Compound  Symmetry  Case  Functional  Remark  Result  measured
Ti3Te  Pm-3n  +2% uniaxial strain along [001], other dimensions held  MS-PBEl  -  near-Fermi-level density of states (DOS, window half-width ≈ 0.2 eV) 1.472 states/eV per atom; energy relative to the unstrained structure 4.417 meV/atom; stress along the uniaxial loading direction (positive for tension) 4.141 GPa  -
Nb2Ge  I4/mcm  -  DFT-r2SCAN  -  theoretical electronic band gap 0.00 eV  Nb2Ge (phase not stated): band gap 0 eV (a metal, no gap)
AgCo4Ir  P3m1  -  DFT-PBEsol  -  formation energy per atom 0.19 eV per atom  -
AlGa6P6As  R3m  at p = 3 GPa  DFT-r2SCAN  -  average volume per atom 20.0 Å³/atom  -
Ni2Sr3O5  Cmmm  -  PET-OMat-S (machine-learned potential)  -  average volume per atom 14.2 Å³/atom  -
MnLaO3  R-3  -  DFT-r2SCAN  not the ground state  largest atomic spin magnetic moment 4.323 Bohr magnetons  MnLaO3 (Pnma): ordered moment 3.7 μB (for Mn)
Cu7Hg3  C2/m  -  DFT-PBEsol  -  formation energy per atom 0.11 eV per atom  -
GaZn2AuBa  I4mm  -  v2-sregTM  -  near-Fermi-level density of states (DOS, window half-width ≈ 0.2 eV) 0.549 states/eV per atom  -
Sc2Ba2O5  P4/mmm  -  DFT-HSE06  -  theoretical electronic band gap 2.99 eV  -
Ta2MgS4  Imm2  at p = 4 GPa  PET-MAD-S 1.6 (machine-learned potential)  -  G_H 33.45 GPa; VRH Young's modulus 90.29 GPa; Hill-averaged Poisson ratio 0.349; polycrystalline longitudinal sound velocity 4.586 km s⁻¹; transverse wave speed c_T in a polycrystalline solid 2.206 km s⁻¹; Θ_D (elastic) 283.0 K  -
Zn4CdS2Se3  R3m  -2.4% isotropic strain within the (0001) plane  DFT-HSE06  -  lattice strain perpendicular to the (0001) planes 1.635 %  -
YScCu2O4  P-3m1  -  TASK  -  theoretical electronic band gap 3.23 eV  -
Ca2MnO4  I4/mmm  -  DFT-HSE06  not the ground state  largest atomic spin magnetic moment 2.810 Bohr magnetons  ordered moment 2 μB (tetragonal, for Mn, 4.2 K)
Mo5WTa6  Immm  -  DFT-HSE06  -  formation energy per atom -0.19 eV per atom  -
Sr2WO4  I4/mmm  +2% biaxial strain in the (100) plane  DFT-r2SCAN  -  lattice strain perpendicular to the (100) planes -1.736 %  -
Ni2CoSe4  C2/m  +1% isotropic strain within the (010) plane  DFT-r2SCAN  -  a 12.00 Å; b 3.540 Å; unit-cell edge length c 6.180 Å; D_calc 7.098 g cm⁻³; mean nearest-neighbour distance 2.390 Å; shortest Co–neighbor distance in the first coordination shell 2.425 Å  -